Calculated properties

formula & case & functional & remark & ¹⁷O NMR quadrupolar coupling parameter C_Q [MHz] & electric-field-gradient (EFG) asymmetry η \\
\hline
a-InGaZnO$_4$ (cooling rate 270 K/ps) & O atom (bonded to 3 Ga; 2.89 Å from the defect) at an O vacancy holding one H (charge -1; as H on metal; the missing O was bonded to 2 In and 1 Ga; nearest metals Zn at 1.5 Å, In at 1.9 Å, Zn at 2.1 Å, Zn at 2.6 Å and Ga at 3.0 Å) & r2SCAN & such values missed their lab check; a learned potential made the glass; metals trap two of the electrons, and in HSE06 such forms are almost never as stable as charge +1; includes a lasting rearrangement of the glass; the sign means little, as η is near 1 & -3.98 & 0.92 \\